Calculated properties

## zinc-blende ZnS, vacancy-H pair (Vac(S)–H(i)), minimum-energy configuration at every charge state
DFT-r2SCAN results
remark: the pair may not be bound; not checked against measurements
lowest diagonal component of the elastic dipole tensor in its principal axes, for charge state +3 and a Fermi level at the valence band edge (positive if it swells the crystal): 16.8 eV
elastic dipole tensor, middle principal component, q = +3, E_F at VBM, positive if the defect expands the lattice: 18.4 eV
largest elastic dipole eigenvalue at charge +3, Fermi energy at the valence-band maximum (positive if the lattice expands): 19.0 eV

## first transition state in the aqueous cleavage of the Si-Si bond of Si(SiH3)2(OH)-SiH3 (a cluster model of silicon) by OH⁻, 3 further explicit waters, etchant at 1 mol/L, associative path; at this point: Si-O forms and H transfer
B3LYP-D4/C-PCM results
distance between the central Si and the leaving Si: 2.347 angstrom
magnitude of the imaginary wavenumber: 612 1/cm
length of the forming Si–O bond: 2.717 angstrom
angle between the incoming and leaving groups at the reaction center: 73 deg

## GaAs (space group F-43m) doped with 8.1×10²⁰ cm⁻³ Te occupying 3.7% of the As sublattice, periodic neutral impurities, r2SCAN lattice of the undoped host, spin-orbit coupling neglected
DFT-r2SCAN results
remark: not checked against measurements
valence-band shift ΔE_v relative to the undoped crystal, aligned at the host cores: -0.062 eV
fraction of spectral weight preserved at the valence band edge: 99 %
projection of the VBM state onto Te: 3.2 %
ΔE_C on doping (host-core aligned): -0.027 eV
unfolded spectral weight of the conduction band minimum: 98 %
Te-projected weight of the conduction-band edge: 0.9 %

## AlN, N vacancy defect, total magnetic moment 0 μB for q = -1 and 1 μB for q = -2
DFT-HSE06 results
remark: the spin is unsure; a lower electronic state was found; such values missed their lab check
ΔE_rel at q = -1, initial geometry q = -2: 1.00 eV
Huang–Rhys factor for lattice relaxation after the charge-state change -2 → -1, evaluated in charge state -1: 25
energy of the effective phonon mode at charge -1, 1D configuration coordinate for the -1/-2 transition: 34 meV
ΔE_rel at q = -2, initial geometry q = -1: 0.89 eV
Huang–Rhys factor for lattice relaxation after the charge-state change -1 → -2, evaluated in charge state -2: 22
energy of the effective phonon mode at charge -2, 1D configuration coordinate for the -1/-2 transition: 34 meV

## clean (100) face of TiN versus amorphous Si3N4 carrying 4.3 NH2 and 4.3 NH groups per square nanometer, initial uptake of tricarbonyl(trimethylenemethane)ruthenium after the inhibitor benzotriazole (100 Pa; a full layer wherever it stays), gas-phase precursor at a pressure of 10 Pa
transition-state theory on r2SCAN+rVV10 (no better than guessing on published processes) results
remark: this method missed its lab check on sticking probabilities; first steps on ideal surfaces, not a film's selectivity; one patch of a glass that a learned potential made; the limits are for a further step that takes 1 s or no time; the slab has a lower form; this approach missed its lab check on selectivity; uptake on Si3N4 may be too low; uptake on TiN(100) is rough
lower bound of log10 of the TiN(100)-to-Si3N4 uptake-rate ratio at 150 °C: -40.5
lower bound of log10 of the TiN(100)-to-Si3N4 uptake-rate ratio at 250 °C: -33.1
lower bound of log10 of the TiN(100)-to-Si3N4 uptake-rate ratio at 350 °C: -28.1
log10 of the TiN(100)/Si3N4 uptake rate ratio, upper limit, at 150 °C: -34.9
log10 of the TiN(100)/Si3N4 uptake rate ratio, upper limit, at 250 °C: -26.7
log10 of the TiN(100)/Si3N4 uptake rate ratio, upper limit, at 350 °C: -22.8

## gas-phase reaction LaPhCl2 → LaCl2 + Ph
PBE0-D3(BJ) results
d_reactant(La-C), leaving ligand: 2.398 angstrom
total Wiberg-Mayer bond order to the leaving ligand: 0.82
relaxed force constant of the bond that breaks: 157 N/m
Q_Bader(L), L = leaving ligand, reactant geometry: -0.58 e
vertical electronic dissociation energy (unrelaxed fragments): 347 kJ mol⁻¹

## interstitial O at the Σ7 (321)[-111] symmetric tilt grain boundary in CsCl-type RuAl, 1.0 solutes per nm² of boundary
PBEsol + Landauer transport results
remark: the same calculation in r2SCAN missed its lab check on pure metals' clean boundaries; may not be converged
increase in resistance-area product over the clean boundary: 0.020 fΩ m²
ASR (area-specific resistance): 1.08 fΩ m²
mean electron reflection probability: 59.7 %
Landauer G/A: 0.5506 ×10¹⁵ S/m²

## Os4Al13 [No. 12], structure optimized with r2SCAN, axes chosen so that a > c > b
PBEsol + Boltzmann transport with a constant mean free path results
remark: the same calculation in r2SCAN missed its lab check; so anisotropic that a polycrystal's value can lie far from the mean
Hall carrier concentration n_H at 295 K (from the magnitude of the mean R_H): 0.754 ×10²² cm⁻³
295 K Hall mobility per nm of MFP: 3.42 cm² V⁻¹ s⁻¹

## the W-terminated WC-type WC(0001) / bcc W(110) junction, listed from the bottom up, matched at 14:15 surface cells, strained by up to 1.4%, close-packed rows parallel
PBEsol + Landauer transport results
remark: the same calculation in r2SCAN missed its lab check on sharp joins of pure metals; an idealized interface
ASR (area-specific resistance): 5.24 fΩ m²
mean probability of reflection for electrons arriving from the underlying WC: 46.1 %
mean electron reflection probability for incidence from the upper W: 86.0 %
Landauer G/A: 0.1259 ×10¹⁵ S/m²

## 4H-SiC [No. 186], Si vacancy defect, 4H polytype, charge -1, spin 3/2, on the hexagonal site of Si, about C3v symmetry, nucleus: Si with 4 C at 1.83 to 1.91 Å, 1.83 Å from the atom with the most spin, mean of 9 alike
PBEsol on HSE06 geometries results
remark: the isotropic part lacks core polarization
Si-29 contact hyperfine constant: 6.65 MHz
anisotropic HF interaction constant b for ²⁹Si (defined by A∥ = a + 2b): -0.23 MHz

## underdense amorphous InGaZnO4 of density 5.53 g/cm³, Ga atom (with a share of the trapped electrons; neighbours O at 1.89, 1.91 and 1.94 Å; nearest metal Zn at 2.55 Å; 1.39 Å from the defect) at an O vacancy (charge 0; the missing O was bonded to 2 In, 1 Ga and 1 Zn; nearest metals Ga at 1.4 Å, Zn at 1.6 Å, In at 2.5 Å, In at 2.9 Å and Ga at 3.1 Å)
DFT-r2SCAN results
remark: not checked against measurements; a learned potential made the glass; with the core hole its sign may differ
Ga 1s binding energy shift in the initial-state approximation, relative to the Ga mean in the pristine film: 0.20 eV
initial-state Ga 1s core-level shift (CLS) from the same atom's binding energy in the pristine structure: -0.07 eV

## Mo [No. 229], bound vacancy–carbon pair
RPBE on rescaled r2SCAN geometries results
remark: not checked against measurements
common logarithm of the vacancy content per matrix atom that puts half of the C in C–vacancy complexes at 100 °C: -20.7
common logarithm of the vacancy content per matrix atom that puts half of the C in C–vacancy complexes at 400 °C: -11.7
common logarithm of the vacancy content per matrix atom that puts half of the C in C–vacancy complexes at 800 °C: -7.5